DFT results

## single manganese adatom at a close-packed step of Au(100)
RPBE results
remark: the same calculation in r2SCAN+rVV10 missed its lab check on metal adatoms
adsorption energy of the adatom attached to the step from the lower terrace, free-atom reference (negative = bound): -2.923 eV

## α-cristobalite SiO2(101) with 4.9 single silanols per nm², C atom (in C7H15N2, which has no bond to the surface; bonded to 3 H and N; one of 2 alike) of reacted N,N'-dimethyl-2,4-pentanediimine (enamine) (turned into C7H15N2 (with H from the slab, with no bond to the surface)), coverage 0.61 per nm²
HSE06 ΔSCF on r2SCAN+rVV10 geometries results
remark: not checked against measurements; other products may be lower
core-level C 1s binding-energy shift (relative to C bonded to 3 H and N in gaseous Hnacnac, a mean over 2 such atoms): 0.65 eV

## Al3Sc (space group Pm-3m), L1_2 structure, uniaxial compression along [111], all other stress components relaxed
r²SCAN results
remark: past the first instability in r2SCAN
compressive load per unit instantaneous area at 14% axial shortening: 36.0 GPa
compressive load per unit instantaneous area at 16% axial shortening: 40.1 GPa
compressive load per unit instantaneous area at 18% axial shortening: 43.2 GPa
compressive load per unit instantaneous area at 19% axial shortening: 44.6 GPa
compressive load per unit instantaneous area at 20% axial shortening: 44.2 GPa
compressive load per unit instantaneous area at 22% axial shortening: 36.9 GPa

## (2×1) Si(100) with H on every dimer atom, one each, etch step (*Si)Si(OH)3 + H2O(g) + H2O(g) → *SiH + H2O(g) + Si(OH)4(g) (H2O breaking the last Si-Si back bond, with a second H2O as the proton's relay; once the site has reacted with 2 H2O), 1.18 nm² surface cell
RPBE//r2SCAN+rVV10 results
remark: r2SCAN+rVV10 missed its lab check on barriers; a higher saddle may lie on the way; the saddle may be that of another motion
intrinsic barrier from the adsorbed state: 1.20 eV
energy of the transition state relative to the isolated reactants: 0.75 eV
barrier for the reverse step, starting from the adsorbed products: 2.27 eV

## a shorted capacitor of wurtzite Al0.67Sc0.33N (0001) between Rh-ended RhAl(001) electrodes, 8 cation planes thick, ordered alloy with zigzag chains of the rarer cation, CsCl-type RhAl strained to fit the film, abrupt single-domain model, polarized from bottom to top, with one N moved from the film's outermost layer into the electrode at the bottom interface, one per 83 Å², neutral cell, planes counted from the interface that the polarization points away from
r2SCAN+rVV10 results
remark: not checked against measurements; the electrode is strained by up to 5.3%
Fermi-level-referenced band shift from the defect at cation plane 1: -0.29 eV
Fermi-level-referenced band shift from the defect at cation plane 2: -0.10 eV
Fermi-level-referenced band shift from the defect at cation plane 3: -0.06 eV
Fermi-level-referenced band shift from the defect at cation plane 4: -0.06 eV
Fermi-level-referenced band shift from the defect at cation plane 5: -0.07 eV
Fermi-level-referenced band shift from the defect at cation plane 6: -0.06 eV

## ordered AlSb0.5As0.5 (space group P-4m2), point defect C_Al, alloy with an ordered atomic arrangement
r2SCAN+rVV10 results
r_min(C–As), charge state q = +1: 2.13 Å
Δr(C) from the lattice site, q = +1: 0.04 Å
r_min(C–As), charge state q = 0: 2.19 Å
Δr(C) from the lattice site, q = 0: 0.04 Å
r_min(C–As), charge state q = -1: 2.27 Å
Δr(C) from the lattice site, q = -1: 0.02 Å

## bare TiN(100), one impact of a neutral 25 eV F atom, incident along the normal, aimed at a point 0.1 Å from the highest Ti atom, on a line that passes 0.10 Å from Ti 0.2 Å below the top and 0.10 Å from N 2.2 Å below the top, slab at 0 K
r2SCAN molecular dynamics results
remark: one trajectory, not a mean
kinetic energy of the remaining atoms at the end of the simulation (180 fs): 6.69 eV
rise in the system's potential energy when the run ends at 180 fs: 7.94 eV
dissipated energy E_diss from damping that mimics the surrounding solid (end of run, 180 fs): 3.89 eV

## rutile GeO2, (Al_Ge + Si_Ge) complex, lowest-energy configuration for each charge state
HSE06 results
remark: the supercell may bias an open shell's anisotropy; its two charges lie on unlike sites or axes; not checked against measurements
defect level E(0/-1) − Ev, hydrostatic strain with ΔV/V₀ = -1.5%: 0.371 eV
defect level E(0/-1) − Ev, hydrostatic strain with ΔV/V₀ = +1.5%: 0.406 eV
CTL (0/-1) referenced to the valence band edge, -2% in-plane biaxial strain on (001): 0.360 eV
CTL (0/-1) referenced to the valence band edge, +2% in-plane biaxial strain on (001): 0.434 eV
thermodynamic transition level ε(0/-1) relative to the valence band maximum, uniaxial stress along [100] giving -1% strain: 0.391 eV
thermodynamic transition level ε(0/-1) relative to the valence band maximum, uniaxial stress along [100] giving +1% strain: 0.400 eV

## ordered In0.25Al0.75P (space group P-43m), point defect Sb_P, alloy with an ordered atomic arrangement
r²SCAN results
N_unpaired (q = +1): 1
N_unpaired (q = 0): 0.0
local magnetic moment on the Sb atom in charge state +1, within its PAW sphere: 0.18 Bohr magnetons

## cubic Y2O3 (space group Ia-3), point defect Sb_Y, yttrium site having 6 oxygen neighbours, mean distance 2.28 Å, excess of spin-up over spin-down worth 1 μB at charge +1 and 0 μB at charge 0
DD-r2SCAN results
remark: one charge is never the lowest (negative U); such barriers missed their lab check, and real ones can be far lower
classical barrier to electron trapping by the defect in charge state +1, from configuration-coordinate curves: 0.88 eV
ΔEb for e⁻ capture (Marcus), initial charge state +1: 0.63 eV

## bilayer of α-In2Se3-type Al2Te3 (fourfold side down) in AbBcA BcCaB stacking, stacking order: bottom → top, anions: uppercase
HSE06 on r2SCAN+rVV10 geometries results
remark: not checked against measurements; rough, as the gap is nearly or fully closed
valence band maximum at 0.26 of the way from Γ to M relative to the upper vacuum level: -6.032 eV
contribution of layer 1 from the bottom to the valence band maximum: 0.00 %
contribution of layer 2 from the bottom to the valence band maximum: 100 %
CBM energy vs. the upper vacuum level (at 0.96 of Γ→M): -5.958 eV
share of the CBM partial charge density in layer 1 from the bottom: 97 %
share of the CBM partial charge density in layer 2 from the bottom: 3 %

## P42/nmc-phase Hf0.5Zr0.5O2 whose cation sites are 3.12% Sc and whose anion sites are 1.56% F, cell and ions relaxed to zero stress, single Zr16Hf15ScO63F SQS cell
r²SCAN results
remark: the same calculation in r2SCAN+rVV10 missed its lab check; functionals disagree widely
mean static relative permittivity at constant strain: 91.0
smallest eigenvalue of the static εr tensor at zero strain change: 17.7
intermediate principal static dielectric constant at constant strain: 105.7
largest principal static εr at constant strain: 149.4

## bare WC(0001), ending in W, ordered monolayer of the thiol C12H26S (R-SH → RS* + ½ H2, R = dodecyl), surface density 4.55 molecules per nm², 1 in each cell
rev-vdW-DF2 results
remark: this kind of calculation missed its lab check; such changes were mostly too negative
WF shift vs. uncoated substrate: -2.27 eV

## amorphous InGaZnO4 of low density (4.75 g/cm³), O atom (bonded to 1 In, 1 Ga and 1 Zn; to 2 In, 1 Ga and 1 Zn without the defect; 2.24 Å from the defect) at an O vacancy (charge +2; the missing O was bonded to 1 In, 1 Ga and 2 Zn; nearest metals Zn at 1.9 Å, Ga at 2.2 Å, In at 2.6 Å, Zn at 2.7 Å and Zn at 3.0 Å)
HSE06 on r2SCAN geometries results
remark: such values missed their lab check; a learned potential made the glass; includes a lasting rearrangement of the glass
electric quadrupole coupling constant C_Q of the O-17 nucleus: 5.34 MHz

## second transition state in the aqueous cleavage of the Si-O bond of Si(CH3)2(OH)-OSi(OH)3 (a low-k organosilicate cluster model) by H2PO4⁻, 3 further explicit waters, etchant at 1 mol/L, associative path; at this point: H transfer
B3LYP-D4/C-PCM results
Si(central)–O(leaving) bond length: 1.830 Å
imag. freq. (abs. value): 467 1/cm

## amorphous multicomponent oxide with In, Ga and Zn cations in a mole ratio of 1:3:6, In atom (bonded to 6 O; 2.80 Å from the defect) at interstitial H (charge +1; as a hydroxyl; nearest metals Zn at 2.4 Å, Zn at 2.4 Å, Zn at 2.5 Å, In at 2.8 Å and Ga at 2.8 Å)
r²SCAN results
remark: not checked against measurements; a learned potential made the glass; includes a lasting rearrangement of the glass; without the cell's charged background, about 0.2 eV higher per unit of positive charge; with the core hole its sign may differ
initial-state In 1s core-level binding energy shift relative to the In average in the defect-free film: 0.18 eV
initial-state In 1s core-level binding energy shift relative to the same atom in the defect-free structure: 0.26 eV

## amorphous indium gallium zinc oxide (In:Ga:Zn = 3:1:2 in atomic ratio) with interstitial hydrogen, averaged over samples, EF at the CBM, relative to ½H2
HSE06 results
remark: a learned potential made the glass; the activation energy is too high, to judge by measurements
E_form,min + E_mig (long-range), charge +1: -0.03 eV

## germanium Ge-Ge bond oxidation (aqueous, oxidizer H2O2, cluster model Ge(OH)F2-GeH3), 3 additional explicit water molecules, 1 M etchant, stepwise oxidation
r2SCAN-D4/SMD//B3LYP-D4 results
remark: this method missed its lab check; B3LYP-D4 and ωB97M-V disagree, so the saddle may be misplaced; a lower path may exist; ωB97M-V's barriers for Ge and SiGe are far above those from measured etch rates
Gibbs free energy of activation ΔG‡ at 25 °C for the greatest climb from the reactants or any previously reached minimum: 73.3 kJ mol⁻¹
log10 of the per-bond transition state theory rate in s⁻¹ at 25 °C in 1 M etchant: -0.1

## AlN (space group F-43m), stretched along [110], otherwise unconstrained
r²SCAN results
separation of the aluminum–nitrogen neighbours most extended by the load at 12.5% applied tensile strain: 1.970 Å
separation of the aluminum–nitrogen neighbours most extended by the load at 15% applied tensile strain: 1.985 Å
separation of the aluminum–nitrogen neighbours most extended by the load at 17.5% applied tensile strain: 1.994 Å
separation of the aluminum–nitrogen neighbours most extended by the load at 18.6% applied tensile strain: 1.998 Å
separation of the aluminum–nitrogen neighbours most extended by the load at 20% applied tensile strain: 2.000 Å

## single nitrogen vacancy near the interface of fully strained Al0.5Ga0.5N on (0001)-oriented GaN, 6.1 Å into the Al0.5Ga0.5N from interface 1, the Ga face, (0001), of GaN against Al0.5Ga0.5N, at a site bonded to 2 Al + 2 Ga, Fermi level at the VBM of GaN, against N2 molecules
HISS results
remark: one site in one model; not checked against measurements
E^f (q = +3): -0.26 eV
E^f (q = +2): 0.75 eV
E^f (q = +1): 1.73 eV
E^f (q = 0): 5.53 eV
E^f (q = -1): 9.64 eV

## corundum (Al2O3), point defect C_O, net spin moment: 0 μB for charge +4, 1 μB for charge +3
HSE06 results
remark: it has rearranged away from the named sites; the same atoms are lower as another defect; an unsure charge correction
(+3/+4) level relative to the valence band maximum: 1.49 eV
(+3/+4) level's depth below the conduction band minimum: 6.62 eV

## RuSi (space group Pm-3m), He interstitial migration
r2SCAN + harmonic transition-state theory results
remark: not checked against measurements; the barrier differs much at the rougher settings that chose the path; most of the impurity would be trapped at vacancies, so a measured diffusivity would be lower
log10 of the diffusion coefficient in m²/s at 100 °C: -14.4
log10 of the diffusion coefficient in m²/s at 400 °C: -10.9
log10 of the diffusion coefficient in m²/s at 800 °C: -9.2
activation energy for diffusion from the Arrhenius slope at 400 °C: 0.60 eV
common logarithm of the diffusion frequency factor D₀ in m²/s at 400 °C: -6.4

## h-BN (space group P63/mmc), Mg on B's site next to Mg on B's site, at the measured lattice, charge -1, spin 1/2, about C1 symmetry, nucleus: Mg with 4 N at 1.89 to 2.37 Å, part of the defect, 2.0 Å from the atom with the most spin
r2SCAN on HSE06 geometries results
remark: this charge is never the stable one; the isotropic part lacks core polarization
A_iso(²⁵Mg): 5.34 MHz
²⁵Mg axial hyperfine parameter b (A∥ = a + 2b): -0.54 MHz

## amorphous Ga-Zn oxide (Ga:Zn = 1:2), H atom (of a hydroxyl; nearest O at 0.979 and 1.89 Å; its O has Zn at 2.04 Å (which has 4 O), Zn at 2.05 Å (4 O), Zn at 2.12 Å (4 O)) at interstitial H (charge +1; as a hydroxyl; nearest metals Zn at 2.3 Å, Zn at 2.4 Å, Ga at 2.5 Å, Zn at 2.5 Å and Zn at 2.5 Å)
HSE06 on r2SCAN geometries results
remark: such values missed their lab check, which had only other elements; a learned potential made the glass
²H quadrupole coupling C_Q (eQV_zz/h): 0.252 MHz
quadrupole asymmetry parameter η: 0.07